DFT results

[r²SCAN] rhombohedral LaOF: mass density = 6.04 g cm⁻³, formation energy ΔEcp relative to the most competing phases = -58 meV/atom, cohesion energy = 6.71 eV per atom [experiment: LaOF (CaF2 type, Fm-3m): density = 6 g/cm³ (X-ray density from lattice constants, X-ray diffraction)]
[r²SCAN+rVV10] Ag16Hg8Sn7VSe8S24 in Cm: mass density = 5.89 g cm⁻³, formation energy ΔEcp relative to the most competing phases = 42 meV/atom, cohesion energy = 3.13 eV per atom
[r²SCAN] ZrCu2Zn in Fm-3m: mass density = 8.06 g cm⁻³, formation energy ΔEcp relative to the most competing phases = -3 meV/atom, cohesion energy = 3.99 eV per atom, N(EF) = 0.31 per eV per atom
[GGA-PBEsol] layered perovskite Sr2RuO4 in I4/mmm: mass density = 6.07 g cm⁻³, formation energy ΔEcp relative to the most competing phases = -26 meV/atom, N(EF) = 0.49 per eV per atom [experiment: density = 5.911 g/cm³ (K2NiF4 type)]
[r²SCAN+rVV10] Ca₃Ni₂Al₉ in Immm, No. 71: mass density = 3.08 g cm⁻³, formation energy ΔEcp relative to the most competing phases = 115 meV/atom, cohesion energy = 3.93 eV per atom, N(EF) = 0.38 per eV per atom
[r²SCAN+rVV10] CaCdSn₂As₄ in I4̄, No. 82: mass density = 4.82 g cm⁻³, formation energy ΔEcp relative to the most competing phases = 109 meV/atom, cohesion energy = 3.19 eV per atom
[r²SCAN] Na₂SnTeO₆ in P2₁/c, No. 14: mass density = 5.67 g cm⁻³, formation energy ΔEcp relative to the most competing phases = 45 meV/atom, cohesion energy = 4.11 eV per atom
[r²SCAN+rVV10] Tl₂Ag₂GeTe₄ in Fmm2, No. 42: mass density = 7.50 g cm⁻³, formation energy ΔEcp relative to the most competing phases = 0 meV/atom, cohesion energy = 2.97 eV per atom
[r²SCAN] SrB₂O₄ in Pbcn, No. 60: mass density = 3.34 g cm⁻³, formation energy ΔEcp relative to the most competing phases = 7 meV/atom, cohesion energy = 6.56 eV per atom
[r²SCAN] Pt₃Te₈ in R3̄, No. 148: mass density = 9.25 g cm⁻³, formation energy ΔEcp relative to the most competing phases = 97 meV/atom, cohesion energy = 3.45 eV per atom, N(EF) = 0.29 per eV per atom
[r²SCAN] Sc₈FeCu₂ in C2/m, No. 12: mass density = 4.10 g cm⁻³, formation energy ΔEcp relative to the most competing phases = 26 meV/atom, cohesion energy = 4.17 eV per atom, N(EF) = 0.39 per eV per atom
[r²SCAN+rVV10] LiYGa₄ in P6̄m2, No. 187: mass density = 5.70 g cm⁻³, formation energy ΔEcp relative to the most competing phases = -40 meV/atom, cohesion energy = 3.59 eV per atom, N(EF) = 0.07 per eV per atom
[r²SCAN] Ca₃LaP₃ in R3c, No. 161: mass density = 3.37 g cm⁻³, formation energy ΔEcp relative to the most competing phases = 6 meV/atom, cohesion energy = 4.38 eV per atom
[r²SCAN] Sr₈Cr₇WO₃₂ in P1, No. 1: mass density = 4.20 g cm⁻³, formation energy ΔEcp relative to the most competing phases = 9 meV/atom, cohesion energy = 5.45 eV per atom
[r²SCAN] Ca12PdV7O32 in P1: mass density = 3.69 g cm⁻³, formation energy ΔEcp relative to the most competing phases = 31 meV/atom, cohesion energy = 5.83 eV per atom
[r²SCAN+rVV10] KBaVS₄ in Pnma, No. 62: mass density = 3.19 g cm⁻³, formation energy ΔEcp relative to the most competing phases = -27 meV/atom, cohesion energy = 4.54 eV per atom
[r²SCAN] Cu2HgSiTe2Se2 in C2: mass density = 6.35 g cm⁻³, formation energy ΔEcp relative to the most competing phases = 33 meV/atom, cohesion energy = 3.06 eV per atom
[r²SCAN] Bi₂InO₄F in C2/m, No. 12: mass density = 9.08 g cm⁻³, formation energy ΔEcp relative to the most competing phases = 51 meV/atom, cohesion energy = 4.06 eV per atom
[r²SCAN] perovskite CaZrS₃ in Pnma, No. 62: mass density = 3.39 g cm⁻³, formation energy ΔEcp relative to the most competing phases = 29 meV/atom, cohesion energy = 5.36 eV per atom
[r²SCAN] Os4Ir28Be16Ga16C in I4mm, no spin: mass density = 15.31 g cm⁻³, cohesion energy = 5.74 eV per atom, N(EF) = 0.24 per eV per atom
[r²SCAN] chalcopyrite GaAlAs2 in I-42d: mass density = 4.48 g cm⁻³, formation energy ΔEcp relative to the most competing phases = 4 meV/atom, cohesion energy = 3.58 eV per atom
[GGA-PBEsol] RhPd₂ in P3̄m1, No. 164: mass density = 12.32 g cm⁻³, formation energy ΔEcp relative to the most competing phases = 60 meV/atom, N(EF) = 2.04 per eV per atom
[r²SCAN] ordered Ta₀.₅Nb₀.₅O₂ in I4₁, No. 80: mass density = 8.00 g cm⁻³, formation energy ΔEcp relative to the most competing phases = 47 meV/atom, cohesion energy = 7.13 eV per atom
[r²SCAN] Y₂W₂O₇ in I4₁md, No. 109, NSP calculation: mass density = 8.33 g cm⁻³, cohesion energy = 6.82 eV per atom, N(EF) = 0.047 per eV per atom